Simulation summary

IrZnGe2 (Cmcm) by DFT (r2SCAN) -> CIELAB lightness 76, a* (CIELAB colour) -2, CIE 1976 b* coordinate 3, chroma in the CIE L*a*b* colour space 4
Ti2WGa (P4/mmm, #123) by DFT (r2SCAN) -> CIELAB lightness 77, a* (CIELAB colour) 2, CIE 1976 b* coordinate -3, chroma in the CIE L*a*b* colour space 3
YNi2Al10 (Cmcm) by DFT (r2SCAN) -> CIELAB lightness 85, a* (CIELAB colour) 0.00, CIE 1976 b* coordinate 2, chroma in the CIE L*a*b* colour space 2
Hf2AlSn3 (Amm2, #38) by DFT (r2SCAN) -> CIELAB lightness 78, a* (CIELAB colour) 1, CIE 1976 b* coordinate -1, chroma in the CIE L*a*b* colour space 1
HfRu4Ga3 (Pmmm) by DFT (r2SCAN) -> CIELAB lightness 70, a* (CIELAB colour) -3, CIE 1976 b* coordinate -5, chroma in the CIE L*a*b* colour space 5
LiPd2In (I4/mmm, #139) by DFT (r2SCAN) -> CIELAB lightness 82, a* (CIELAB colour) 3, CIE 1976 b* coordinate 7, chroma in the CIE L*a*b* colour space 8
BaRh2Zn3 (P6/mmm) by DFT (r2SCAN) -> CIELAB lightness 73, a* (CIELAB colour) 6, CIE 1976 b* coordinate -3, chroma in the CIE L*a*b* colour space 6
CaPdPb (Pnma) by DFT (r2SCAN) -> CIELAB lightness 75, a* (CIELAB colour) 0.00, CIE 1976 b* coordinate -3, chroma in the CIE L*a*b* colour space 3